Calculations on intermetallic TaVPdAu (space group P4mm) with r2SCAN yield a Ta 5d orbital occupancy per atom of 3.9, a tantalum 5d band centre (filled states only, Fermi level at zero) of -2.50 eV, a V 3d orbital occupancy per atom of 3.9, a vanadium 3d band centre (filled states only, Fermi level at zero) of -1.60 eV, a Pd 4d orbital occupancy per atom of 9.2 and a palladium 4d band centre (filled states only, Fermi level at zero) of -3.69 eV.
Calculations on intermetallic K2PdBi2 (space group Cmcm) with r²SCAN+rVV10 yield a K 3p orbital occupancy per atom of 6.0, a band center ε_3p − E_VBM of occupied K states of -14.70 eV, a Pd 4d orbital occupancy per atom of 9.4, a band center ε_4d − E_VBM of occupied Pd states of -2.15 eV, a Bi 6s orbital occupancy per atom of 1.8 and a band center ε_6s − E_VBM of occupied Bi states of -10.32 eV.
With r²SCAN+rVV10, we obtain for the barium nickel arsenide BaNiAs (space group Pnma) an As 4p orbital occupancy per atom of 4.5 and an arsenic 4p band centre (filled states only, Fermi level at zero) of -3.15 eV.
With r2SCAN, we obtain for the lanthanum rhodium gallium arsenide La2Rh4GaAs3 (space group P-4m2) a Ga 4s orbital occupancy per atom of 1.2, a gallium 4s band centre (filled states only, Fermi level at zero) of -6.92 eV, a Ga 4p orbital occupancy per atom of 1.9, a gallium 4p band centre (filled states only, Fermi level at zero) of -3.22 eV, an As 4s orbital occupancy per atom of 1.5 and an arsenic 4s band centre (filled states only, Fermi level at zero) of -11.99 eV.
With r2SCAN, we obtain for the lanthanum scandium nickel silicide LaScNi2Si2 (space group P-3m1) a Ni 3d orbital occupancy per atom of 8.8, a nickel 3d band centre (filled states only, Fermi level at zero) of -2.01 eV, a Si 3p orbital occupancy per atom of 3.2 and a silicon 3p band centre (filled states only, Fermi level at zero) of -2.75 eV.
Calculations on RbK2ZrF7 (space group Cm) with r2SCAN yield a F 2p orbital occupancy per atom of 5.7 and a band center ε_2p − E_VBM of occupied F states of -1.15 eV.
Calculations on intermetallic Y3AgGa12 (space group P4/mmm) with r2SCAN yield a Ga 4p orbital occupancy per atom of 1.9 and a gallium 4p band centre (filled states only, Fermi level at zero) of -3.52 eV.
With r2SCAN, we obtain for intermetallic YAg4Al2 (space group I4/mmm) an Y 4d orbital occupancy per atom of 2.2, an yttrium 4d band centre (filled states only, Fermi level at zero) of -2.46 eV, an Ag 4d orbital occupancy per atom of 9.8, a silver 4d band centre (filled states only, Fermi level at zero) of -5.50 eV, an Al 3p orbital occupancy per atom of 2.7 and an aluminum 3p band centre (filled states only, Fermi level at zero) of -3.50 eV.